At the r2SCAN level, La_Hf–Y_Hf in o-HfO2 in Pca21 (remark: the host may rearrange around La_Hf–Y_Hf(+2); the host may rearrange around La_Hf(+1); the host may rearrange around Y_Hf(+1)) shows an Eb (isolated defects minus complex) for La_Hf⁺ + Y_Hf⁺ ⇌ (La_Hf–Y_Hf)²⁺ of 0.17 eV.
At the HSE06 level, C_O–Ge_Ga in beta-Ga2O3 (remark: the host may rearrange around C_O–Ge_Ga(+7); C_O–Ge_Ga(+7) may not be converged; C_O(+5) may not be converged) shows an Eb (isolated defects minus complex) for Fermi level at the host's own trapped hole's level of -0.59 eV.
At the PBE0 level, C_Si–V_Si in alpha-quartz SiO2 in P3221 (remark: C_Si–v_Si(-2) has rearranged away from the named sites; the host may rearrange around C_Si–v_Si(-2); C_Si–v_Si(-2) may not be converged; C_Si–v_Si can rearrange into a lower defect; the host may rearrange around v_Si(-2)) shows an Eb (isolated defects minus complex) for C_Si⁰ + V_Si²⁻ ⇌ (C_Si–V_Si)²⁻ of 1.24 eV.
According to HSE06, Ca_Al–Ca_Al in alpha-Al2O3 (remark: the host may rearrange around Ca_Al–Ca_Al(+2)) has an Eb (isolated defects minus complex) for Ca_Al⁺ + Ca_Al⁺ ⇌ (Ca_Al–Ca_Al)²⁺ of 0.66 eV.